DFT results

crystal & symmetry & system & method & theoretical lowest direct bandgap [eV] \\
\hline
Au2InAlS2Se2 & C2 & -3% biaxial strain in the (010) plane & LMBJ & 2.545 \\